With PBEsol, we obtain for Br3 Cl1 Cs1 Cu2 Tl1 in P1, No. 1 a bulk modulus B$_0$ of 9 GPa.
With BEEF-vdW, we obtain for ordered Sc$_{0.5}$In$_{0.25}$Al$_{0.25}$N in C2/m, No. 12 a bulk modulus B$_0$ of 188 GPa.
Calculations on Be5Hf in P6/mmm with PBEsol yield a bulk modulus B$_0$ of 135 GPa.
Calculations on CsCd2BO3Cl2 in R32 with PBEsol yield a bulk modulus B$_0$ of 24 GPa.
With MACE-MPA-0+D3(BJ) (machine-learned potential), we obtain for ordered AlTe$_{0.25}$Se$_{0.5}$S$_{0.25}$ in Pm, No. 6 a bulk modulus B$_0$ of 24 GPa.
With MACE-MPA-0 (machine-learned potential), we obtain for Ag1 Co3 Nb1 Ni1 in R3m, No. 160 a bulk modulus B$_0$ of 202 GPa.
Calculations on TlZnRhI6 in P312 with PET-MAD-S 1.6 (machine-learned potential) yield a bulk modulus B$_0$ of 15 GPa.
With PBEsol, we obtain for YCu2Zn3 in P6/mmm a bulk modulus B$_0$ of 108 GPa.
Calculations on ordered CaZn$_{1.5}$Cd$_{0.5}$Se$_2$Te in P1, No. 1 with PBEsol yield a bulk modulus B$_0$ of 42 GPa.
With PBEsol, we obtain for Te1 V3 in Pm$\bar{3}$n, No. 223 a bulk modulus B$_0$ of 195 GPa.
With PBEsol, we obtain for AgInTe2 in P-4m2 a bulk modulus B$_0$ of 45 GPa. In experiments on AgInTe2 (chalcopyrite, I-42d), the bulk modulus is 29.6 GPa.
With MACE-MPA-0 (machine-learned potential), we obtain for Pb4Zn2Se5Te in P-3m1 a bulk modulus B$_0$ of 48 GPa.